| compound | space group | functional | result |
|---|---|---|---|
| P3O6F3 | R3m | diffusion Monte Carlo on cohesion (with LDA's fixed nodes) | diffusion Monte Carlo cohesive energy 4.76 eV/atom |
| Rh2PdSi3 | P212121 | r2SCAN meta-GGA | ΔEf -0.8 eV/atom |
| ZrWN2 | C2/m | r2SCAN meta-GGA | magnetic moment 0.0 Bohr magnetons per atom |
| cubic perovskite LaCuO3 | - | r2SCAN+U | resultant moment per magnetic site with spin orientations relaxed 0.00 μB |